Calculated properties

PBEsol run on SnSrS2F [P4/nmm, no. 129], (100) face, 3.9 Å film finished: workfunction = 4.90 eV
HSE06 run on TlGdSe2 [R-3m, no. 166], thallium-site mercury, 1 in 7 (remark: doubtful) finished: total magnetic moment per cell = 50 Bohr magnetons
HISS run on HfZr2Rh3, (001) film, about 15 Å thick (on the ordered crystal's own axes), with Ni for the outermost Rh finished: workfunction = 3.58 eV
HSE06 run on AlGa3BAs5 [Cm, no. 8], (010) face, 3.9 Å film finished: calculated minimum direct energy gap = 2.436 eV
MACE-MPA-0 (machine-learned potential) run on AlSrO3 [Pm-3m, no. 221] finished: polycrystalline longitudinal sound velocity = 6.787 km s⁻¹, polycrystalline shear wave velocity = 3.554 km s⁻¹, elastic Debye temperature θD = 524.3 K
HSE06 run on ScAsO3 [R3m] finished: lattice parameter along the a axis = 5.744 Å, unit cell dimension c = 7.676 Å, density ρ = 3.813 g/cm³, average nearest-neighbor distance = 1.849 Å, As–neighbour distance averaged over the 3 closest atoms = 1.803 Å
HSE06 run on TiIr4Al5 [P4/mmm], (110) surface, 8.3 Å film (remark: doubtful: it includes the strain energy of another functional's geometry) finished: surface energy = 2.24 J/m²
HSE06 run on Zn2HgTe3 [I-4m2, no. 119] finished: calculated band-gap energy = 1.26 eV
PBEsol run on LuH2Br, sheet finished: calculated largest eigenvalue gap in the neighborhood of the Fermi level = 1.332 eV, calculated ε(lowest unoccupied) − ε(highest occupied) = 1.332 eV
optB88-vdW run on ZnPd14Sc [P4/mmm, no. 123], neutral palladium vacancy (site 3 of 5), 32-atom cell, from the pure elements (remark: doubtful: it includes the strain energy of another functional's geometry) finished: energy of formation = 1.27 eV
WC run on RuS, neutral Ru vacancy in a sheet, 36-atom cell finished: average DOS within approximately ±0.4 eV of the Fermi level = 0.333 states/eV per atom
r2SCAN run on Y3Ca [P-6m2, no. 187], yttrium-site zirconium (next to 12 Y), 1 in 27 finished: lattice parameter along the a axis = 3.675 Å, unit cell dimension c = 11.98 Å, average nearest-neighbor distance at the 12-coordinate dopant site = 3.528 Å, atomic volume change ΔΩ/Ω0 = -1.077 %
r2SCAN run on Ru4Co7Ni [P3m1] finished: average DOS within approximately ±0.4 eV of the Fermi level = 0.969 states/eV per atom, spin polarization ratio near the Fermi energy = -26.44 %, largest local spin magnetic moment μ_spin = 1.974 Bohr magnetons
LDA run on Al7Cu2Sc3 [C2/m, no. 12], neutral scandium vacancy (16-fold site), 36-atom cell, from the pure elements (remark: doubtful: it includes the strain energy of another functional's geometry) finished: energy of formation = 3.00 eV
LDA run on Pt7SbS8 [P1], middle pair (remark: doubtful: it includes the strain energy of another functional's geometry) finished: pair association energy (negative favors association) = 0.534 eV
LDA run on dicalcium plumbide [Pnma, no. 62], (100) face, 11.0 Å film finished: conduction band minimum below the vacuum level = 2.57 eV
PBEsol run on In6AlP2As5 [R3m] finished: C33 = 113.3 GPa, C44 = 25.54 GPa, ν (Hill average) = 0.292, empirically estimated Vickers hardness = 4.404 GPa
rVV10 run on MgFeIr2 [Fm-3m] finished: atomic volume = 14.5 Å³ per atom
rev-vdW-DF2 run on At2Br [C2, no. 5], sheet, 4 layers finished: conduction band minimum below the vacuum level = 5.22 eV
HISS run on KScSe2 [R-3m], (11-20) surface, 5.9 Å film finished: IP = 5.05 eV
HSE06 run on Rh3Cr2 [I4/mmm, no. 139], (001) face, 9.1 Å film finished: average DOS within approximately ±0.2 eV of the Fermi level = 0.650 states/eV per atom
PBEsol run on Ga7N2P2As3 [P1], neutral Ga vacancy (site 4 of 7), 28-atom cell finished: calculated ε(lowest unoccupied) − ε(highest occupied) = 0.000 eV
HSEsol run on CuScSrTe3 [P2_1/m, no. 11], (010) face, 4.2 Å film finished: calculated minimum direct energy gap = 2.801 eV
HSE06 run on AlAu6La2 [P-3m1, no. 164], neutral gold antisite on the lanthanum site, 27-atom cell, from the pure elements (remark: doubtful: it includes the strain energy of another functional's geometry) finished: energy of formation = 3.26 eV